First-principles data

| Compound | Space group | Theory | r²SCAN bandgap Eg with SOC [eV] |
|---|---|---|---|
| AsSb₃Sn₂Zn₂ | C2 | r2SCAN with spin-orbit coupling | 0.00 |